Simulation summary

compound, symmetry, functional, absorption cross section per unit volume of a small sphere in water from 400 to 700 nm [μm²/μm³], absorption cross section per unit volume of a small sphere in water from 700 to 1350 nm [μm²/μm³]
cubic Sc6Au2CO, "Fm-3m, No. 225", DFT-r2SCAN, 16, 7.0
Pd2AgSi4, R-3m, DFT-r2SCAN, 18, 5.1
La6PtGa2, P-62m, DFT-r2SCAN, 20, 4.3
tetragonal CoNi5Pt2, "I4/mmm, No. 139", DFT-r2SCAN, 14, 3.0
orthorhombic Ba4BiOTe, "Cmcm, No. 63", r2SCAN+rVV10, 10, 7.3
trigonal BaLaNi2As2, "P-3m1, No. 164", DFT-r2SCAN, 21, 8.6
hexagonal TaNi6Zn, "P-6m2, No. 187", DFT-r2SCAN, 12, 3.4
orthorhombic SrLaPdPt, "Amm2, No. 38", DFT-r2SCAN, 17, 7.7
tetragonal Ti4MnBe3, "P4/mmm, No. 123", DFT-r2SCAN, 9.1, 4.0
tetragonal HfAg4, "I4/m, No. 87", DFT-r2SCAN, 17, 3.2
orthorhombic Sc2Rh5In, "Pbam, No. 55", DFT-r2SCAN, 11, 5.9
NbAuGa2, P4/mmm, DFT-r2SCAN, 11, 6.9